- clean Mo(110), reaction RuCp2 → Ru(C5H5)* + C5H5* (dissociative adsorption), 1.12 nm² surface cell: r2SCAN+rVV10 Bader charge of the reacting Ru atom at the transition state -0.05 e